delafossite PdCoO2 (space group R-3m, rhombohedral), -0.5% uniaxial deformation along [11-20] by GGA-PBEsol → mean lateral strain ε_lat 0.124 %
Ba3N (space group P6_3/mcm, hexagonal), -0.5% uniaxial deformation along [0001] by GGA-PBE → mean lateral strain ε_lat 0.023 %
Pb6SeTe5 (space group P-3m1, trigonal), +1% uniaxial deformation along [11-20] by r²SCAN → mean lateral strain ε_lat -0.309 %
TiNb2CN2 (space group I4mm, tetragonal), +0.8% uniaxial deformation along [001] by GGA-PBE → mean lateral strain ε_lat -0.124 %
Ba2TiSnO6 (space group P4mm, tetragonal), -1.5% uniaxial deformation along [110] by GGA-PBEsol → mean lateral strain ε_lat 0.451 %
Na4LiF5 (space group R-3m), +0.5% uniaxial strain along [0001] by GGA-PBEsol → mean lateral strain ε_lat -0.132 %
Tc2Al (space group I4/mmm, tetragonal), -2.25% uniaxial deformation along [001] by GGA-PBEsol → mean lateral strain ε_lat 0.838 %
ScGaN2 (space group P4/mmm, tetragonal), -0.8% uniaxial deformation along [110] by GGA-PBE → mean lateral strain ε_lat 0.228 %
BaCaTi2O6 (space group P4/mmm, tetragonal), -1.6% uniaxial deformation along [110] by r²SCAN → mean lateral strain ε_lat 0.390 %
FeCoNi (space group P3m1, trigonal), -1% uniaxial deformation along [0001] by GGA-PBEsol → mean lateral strain ε_lat 0.249 %
Pb3S2Se (space group I4/mmm), +1.5% uniaxial strain along [001] by r²SCAN → mean lateral strain ε_lat -0.159 %
Y3Sc3InN7 (space group R3m, rhombohedral), +3% uniaxial deformation along [0001] by GGA-PBE → mean lateral strain ε_lat -0.516 %